Simulation summary

* Co2NiCuN in P4/mmm, no. 123: r2SCAN meta-GGA site moments (Co) 1.60 μB, site moments (Ni) 0.35 μB, site moments (N) 0.12 μB
* Ni3Ge2S2 in R-3m, no. 166: HSE06 hybrid DFT calculated band gap 0.0 eV
* Rb2Tm2NpS6 in C2/m, no. 12: r2SCAN+rVV10 volume 29 Å³/atom
* TlNiCo3O8 in C2/m, no. 12: r2SCAN+U net moment 0.0 μB/atom
* Ta3Ir in Pm-3n, no. 223, 193Ir Mössbauer spectrum: r2SCAN meta-GGA isomer shift against Ir metal (Ir) 1.39 mm/s, quadrupole splitting (Ir) 0.00 mm/s
* BaScZn10 in Pmmm, no. 47: r2SCAN meta-GGA unscreened plasma energy of free electrons 4.32 eV, least unscreened plasma energy over polarisations 3.31 eV, lowest plasmon 11.35 eV, plasmonic quality −ε1/ε2 at 633 nm 0.08, sunlight absorbed by an opaque piece 37 %, daylight through a 10 nm film 16 %
* Ba2ZnSn3 in Fmmm: r2SCAN meta-GGA interband ε2 (0.5 eV) 19, interband ε2 (0.75 eV) 15, interband ε2 (1 eV) 14, interband ε2 (1.25 eV) 14, interband ε2 (1.5 eV) 14, interband ε2 (2 eV) 19
* BaCaLa2In4 in R-3m, no. 166: r2SCAN meta-GGA mean Bader charge (Ba) 1.07 e, mean Bader charge (Ca) 1.33 e, mean Bader charge (La) 1.24 e, mean Bader charge (In) -1.22 e
* AlCr3VSe8 in R3m: r2SCAN meta-GGA log moment slope with log volume 0.39, hydrostatic bulk modulus 58.8 GPa
* LaIrSn in Pnma, no. 62: r2SCAN meta-GGA unscreened plasma energy of free electrons 2.90 eV, least unscreened plasma energy over polarisations 2.69 eV, lowest plasmon 13.44 eV, sunlight absorbed by an opaque piece 46 %, daylight through a 10 nm film 32 %, width of hyperbolic range 0.00 eV
* Sr2LaSbO6 in R-3, no. 148: r2SCAN meta-GGA gap slope with pressure 61.1 meV/GPa, calculated gap slope with log volume -7.63 eV, calculated least direct gap slope with log volume -8.54 eV, hydrostatic bulk modulus 125 GPa
* CsReOF6 in P21/c, no. 14: r2SCAN meta-GGA energy above hull 0.0 meV/atom, cohesive energy 4.34 eV/atom, density 4.86 g/cm³, formation energy with spin-orbit coupling -2.519 eV/atom
* Y3CoTe in P21/m: r2SCAN+rVV10 sizes of spin moments (with spin-orbit coupling, Co) 1.49 μB
* La4Co in I41/amd: r2SCAN meta-GGA mean Bader basin volume (La) 35.1 Å³, mean Bader basin volume (Co) 24.2 Å³
* BiCdS2Cl in Pnma, no. 62: r2SCAN meta-GGA elastic constant (C44) 25.8 GPa, elastic constant (C55) 20.8 GPa, elastic constant (C66) 17.6 GPa
* Ag3HfF8 in Pm-3m: r2SCAN meta-GGA magnetisation 0.072 T, spin polarisation at Fermi level -100 %